## LaBaNO (Pmc2$_{1}$, No. 26)
DFT-PBEsol results
ε$_{s}$: 14.9

## MoIr2, (001) film, about 11 Å thick ({0001} on the underlying hexagonal axes), with Co for the outermost Ir
DFT-HSE06 results
magnetization M: 0.47 μB/atom

## SrCuTeO6 (P312), neutral Li interstitial, 27-atom cell
HISS results
remark: doubtful: the run may have ended in a false, metastable or unconverged electronic or spin state
largest single-site spin moment (m$_{max}$): 0.875 μ_B

## Ag3TiF7 (R3m), neutral H interstitial, 33-atom cell, from the pure elements
DFT-PBEsol results
formation energy E$_{f}$: 0.23 eV